Simulation summary

a single Cu adatom on Pd(111) by DFT (PBEsol) (remark: the same calculation in r2SCAN+rVV10 missed its lab check on barriers) → E<sub>d</sub> (hopping, easiest direction) 0.130 eV
lone O ad-atom on Cu(100) by DFT (PBEsol) (remark: the same calculation in r2SCAN+rVV10 missed its lab check on barriers) → E<sub>d</sub> (hopping, easiest direction) 0.831 eV
single Mo adatom on Co(0001) with 0.25 ML Ta substituted into the top layer by RPBE (remark: not checked against measurements; the added element's arrangement is assumed) → E<sub>d</sub> (hopping, easiest direction) 1.180 eV, E<sub>a</sub> (exchange mechanism, adatom with surface atom) 1.561 eV
a single Rh adatom on Rh(111) with Mg in a quarter of its top layer by r2SCAN+rVV10 (remark: not checked against measurements; the slab's magnetism may be an artefact; the added element's arrangement is assumed) → E<sub>d</sub> (hopping, easiest direction) 0.844 eV
single Co atom adsorbed on the Ru(0001) surface at a biaxial tensile strain of 1.5% by DFT (PBEsol) (remark: not checked against measurements) → E<sub>d</sub> (hopping, easiest direction) 0.352 eV
lone copper adatom on monolayer MoSe<sub>2</sub> by HSE06//r2SCAN+rVV10 (remark: the same calculation in r2SCAN+rVV10 missed its lab check on barriers) → E<sub>d</sub> (hopping, easiest direction) 0.223 eV
lone Rh ad-atom on Mo(110) by DFT (PBEsol) (remark: the same calculation in r2SCAN+rVV10 missed its lab check on barriers) → E<sub>d</sub> (hopping, easiest direction) 0.668 eV
lone gold adatom on monolayer MoS<sub>2</sub> by DFT (PBEsol) (remark: the same calculation in r2SCAN+rVV10 missed its lab check on barriers) → E<sub>d</sub> (hopping, easiest direction) 0.025 eV